Q: What does HSE give for NdLiS2 in P4/mmm (remark: 4f levels left out)?
A: The calculated energy band gap is 0.96 eV.

Q: What does HSE give for AlSc3O6 in R-3?
A: The calculated energy band gap is 6.29 eV.

Q: What does HSE give for Li2CaGeO4 in Pmn21?
A: The calculated energy band gap is 6.00 eV.

Q: What does r2SCAN0 give for PbFCl-type CaClF?
A: The calculated energy band gap is 8.43 eV.